crystal	symmetry	system	theory	remark	smallest tungsten–tungsten separation at maximum stress between atoms that were neighbours at zero strain [Å]	max. W-W interatomic distance at max. stress (zero-strain neighbor list) [Å]	smallest silicon–silicon separation at maximum stress between atoms that were neighbours at zero strain [Å]	max. Si-Si interatomic distance at max. stress (zero-strain neighbor list) [Å]	minimum W–Si distance at maximum stress among atoms that are neighbors in the unstrained crystal [Å]	longest W-Si distance at maximum stress among pairs that are neighbours in the undeformed lattice [Å]
W<sub>5</sub>Si<sub>3</sub>	I4/mcm	W5Si3-type structure, in tension along [001], other stresses relaxed	r²SCAN	past the first instability in r2SCAN	2.67	3.63	3.39	3.39	2.35	3.65